CH₃C(CH)OH(ads) → CH₂C(CH)OH(ads) + H(ads) on the Ru(101̄1) surface / rev-vdW-DF2 (remark: this method missed its lab check) / activation barrier relative to the adsorbed reactant 0.60 eV
NH₃(ads) → NH₂(ads) + H(ads) on the Mo(111) surface / r2SCAN+rVV10//rev-vdW-DF2 (remark: the same calculation in rev-vdW-DF2 missed its lab check) / activation barrier relative to the adsorbed reactant 0.83 eV / apparent activation barrier, referenced to the gas-phase reactant -0.37 eV